* B-on-C substitutional center near the interface of SiO2 with the polar basal planes of 4H-SiC, 1.3 Å into the 4H-SiC from interface 1, the Si face, (0001), of 4H-SiC against SiO2: r2SCAN meta-GGA (remark: one site in one model; one charge is only metastable; includes a wider rearrangement of the stack; the same calculation in HSE06 missed its lab check) defect level (+1/0) above E_V of 4H-SiC -1.42 eV